DFT results

| Compound | Case | Theory | Result |
|---|---|---|---|
| second transition state in the aqueous cleavage of the Si-O bond of Si(OH)-O at a corner of the prism Si6O9, on the edge between its two triangles, whose other corners bear H (a cluster model of SiO2) by OH⁻ | 3 further explicit waters, etchant at 1 mol/L, associative path; at this point: Si-O breaks | B3LYP-D4/C-PCM | internuclear distance of the scissile Si–O bond to the leaving group 2.319 Å; magnitude of the imaginary wavenumber 180 cm-1 |
| third transition state in the aqueous cleavage of the Si-O bond of Si(OH)3-OH by water (helped by H3PO4) | 3 further explicit waters, etchant at 1 mol/L, associative path; at this point: Si-O breaks | B3LYP-D4/C-PCM | internuclear distance of the scissile Si–O bond to the leaving group 2.201 Å; magnitude of the imaginary wavenumber 128 cm-1 |
| second intermediate in the aqueous cleavage of the Si-O bond of SiF3-OSi(NH2)3 (a cluster model of silicon oxynitride) by HF | 3 further explicit waters, etchant at 1 mol/L, associative path; at this point: adduct | B3LYP-D4/C-PCM | internuclear distance of the scissile Si–O bond to the leaving group 1.660 Å |
| second transition state in the aqueous cleavage of the Si-O bond of Si(OSiH3)(OH)2-OSiH3 (a cluster model of SiO2) by HF with HCl | 3 further explicit waters, etchant at 1 mol/L, its parts already together, associative path; at this point: H transfer | B3LYP-D4/C-PCM | internuclear distance of the scissile Si–O bond to the leaving group 1.803 Å; magnitude of the imaginary wavenumber 467 cm-1 |
| first transition state in the aqueous cleavage of the Si-O bond of Si(OSiH3)(OH)2-OSiH3 (a cluster model of SiO2) by water (helped by H2PO4⁻) | 3 further explicit waters, etchant at 1 mol/L, associative path; at this point: Si-O forms | B3LYP-D4/C-PCM | internuclear distance of the scissile Si–O bond to the leaving group 1.656 Å; magnitude of the imaginary wavenumber 111 cm-1; interatomic distance r(Si-O) for the developing bond 2.419 Å; ∠(forming bond, bond to LG) 79 deg |
| second intermediate in the aqueous cleavage of the Si-O bond of Si(OH)2-O in the ring Si(OH)2O(Si(OH)2O) (a cluster model of strained SiO2) by water | 3 further explicit waters, in pure water, associative path; at this point: adduct | B3LYP-D4/C-PCM | internuclear distance of the scissile Si–O bond to the leaving group 1.945 Å |
| 1st TS for Si-O cleavage with H2F3⁻(aq) as the etching species and the Si(OSiH3)(OH)2-OSiH3 cluster standing in for SiO2 | 3 further explicit waters, etchant at 1 mol/L, associative path; at this point: Si-F forms | B3LYP-D4/C-PCM | internuclear distance of the scissile Si–O bond to the leaving group 1.694 Å; magnitude of the imaginary wavenumber 151 cm-1; interatomic distance r(Si-F) for the developing bond 2.167 Å; ∠(forming bond, bond to LG) 177 deg |
| third transition state for Si–O bond cleavage in Si(OSiH3)2F-OSiH3 (SiO2 cluster model) by H3PO4 in water | 3 further explicit waters, etchant at 1 mol/L, associative path; at this point: Si-O breaks | B3LYP-D4/C-PCM | internuclear distance of the scissile Si–O bond to the leaving group 2.245 Å; magnitude of the imaginary wavenumber 105 cm-1 |
| the first transition state in the aqueous cleavage of the Si-O bond of Si(OH)F2-OSi(OH)3 (a cluster model of SiO2) by OH⁻ | 3 further explicit waters, etchant at 1 mol/L, associative path; at this point: Si-O forms and H transfer | B3LYP-D4/C-PCM | internuclear distance of the scissile Si–O bond to the leaving group 1.623 Å; magnitude of the imaginary wavenumber 147 cm-1; interatomic distance r(Si-O) for the developing bond 2.196 Å; ∠(forming bond, bond to LG) 86 deg |
| gas-phase reaction Si(OCH3)3(CH2CH2CH3) + Si(O)(OSiH3)2 → Si(OCH3)(OSiH3)2(OSi(OCH3)2(CH2CH2CH3)) | second reactant: a molecular model of a silanone, which is an Si=O; surface modeled: silica | ωB97X-D3(BJ) | r_Si–O (broken bond, product geometry) 3.73 Å; Si–O Mayer bond order in the product (broken bond) 0.00; length of the newly formed Si–O bond in the product 1.63 Å; Hirshfeld charge on the less positive Si at the reaction site in the product 0.53 e; Hirshfeld charge on the more positive Si at the reaction site in the product 0.60 e |
| fifth transition state in the aqueous cleavage of the Si-O bond of SiF3-OSi(NH2)3 (a cluster model of silicon oxynitride) by HF | 3 further explicit waters, etchant at 1 mol/L, associative path; at this point: Si-O breaks | B3LYP-D4/C-PCM | internuclear distance of the scissile Si–O bond to the leaving group 2.512 Å; magnitude of the imaginary wavenumber 37 cm-1 |
| the third intermediate in the aqueous cleavage of the Si-O bond of Si(OH)2F-OSiH3 (a cluster model of SiO2) by acid hydrolysis with H3O⁺ | 6 further explicit waters, etchant at 1 mol/L, associative path; at this point: adduct | B3LYP-D4/C-PCM | internuclear distance of the scissile Si–O bond to the leaving group 1.964 Å |
| aqueous Si(OH)3-OTi(OH)3 | before any attack on the bond shown by the dash | B3LYP-D4/C-PCM | internuclear distance of the scissile Si–O bond to the leaving group 1.634 Å |
| first transition state in the aqueous cleavage of the Si-O bond of SiF3-OGe(OH)3 (a cluster model of SiGe's oxide) by OH⁻ | 3 further explicit waters, etchant at 1 mol/L, associative path; at this point: Si-O forms and H transfer | B3LYP-D4/C-PCM | internuclear distance of the scissile Si–O bond to the leaving group 1.584 Å; magnitude of the imaginary wavenumber 91 cm-1; interatomic distance r(Si-O) for the developing bond 2.552 Å; ∠(forming bond, bond to LG) 82 deg |
| the second transition state in the aqueous cleavage of the Si-O bond of Si(OH)F2-OSiH3 (a cluster model of SiO2) by water (helped by H3PO4) | 3 further explicit waters, etchant at 1 mol/L, associative path; at this point: H transfer | B3LYP-D4/C-PCM | internuclear distance of the scissile Si–O bond to the leaving group 1.655 Å; magnitude of the imaginary wavenumber 368 cm-1 |
| the intermediate in the aqueous cleavage of the Si-O bond of Si(OH)2F-OSi(OH)3 (a cluster model of SiO2) by OH⁻ | no further explicit waters, etchant at 1 mol/L, associative path; at this point: adduct | B3LYP-D4/C-PCM | internuclear distance of the scissile Si–O bond to the leaving group 1.752 Å |